DFT results

## TlFeI₃ (Pnma)
r²SCAN+U+rVV10 and PBEsol+U results
εs: 16

## Tm₂O₂S (thulium oxysulfide) (P-3m1)
DFT-r2SCAN results
εs: 13